interstitial H in amorphous In-Sn oxide (In:Sn = 5:1), 155-atom sample no. 4, Fermi level at the conduction band minimum, against ½H2 by DD-PBE0 (remark: a learned potential made the glass; the activation energy is too high, to judge by measurements on In-Ga-Zn oxides) -> E_form,min + E_mig (long-range), charge +1 -0.10 eV